Simulation summary

Compound	Case	Theory	Remark	Result
•N≡Ga3 center near the interface of HfO2 on GaN(0001)	1.2 Å into the GaN from interface 2, the N face, (000-1), of GaN against HfO2, total charge 0, reaction: N• + H2 → N-H + H	LC-ωPBE + transition-state theory with a kT/h prefactor	one path at one site in one model; the released atom ends up bonded, not free; the products have a lower arrangement; not checked against measurements	decadic logarithm of the ZPVE-corrected rate constant of the reverse reaction in s⁻¹ at 125 °C -16.5; decadic logarithm of the ZPVE-corrected rate constant of the reverse reaction in s⁻¹ at 400 °C -4.2
α-quartz SiO2(0001) with 9.7 geminal silanols per nm²	one impact of a neutral 50 eV Ar atom, incident along the normal, aimed at a point 0.1 Å from the highest Si atom, on a line that passes 1.36 Å from O at the top and 1.42 Å from O 0.2 Å below the top, slab at 0 K	PBEsol on r2SCAN geometries	not checked against measurements; one trajectory, not a mean	permanent energy change of the relaxed substrate and any sputtered or scattered species at rest, referenced to the unbombarded substrate and free projectile 3.88 eV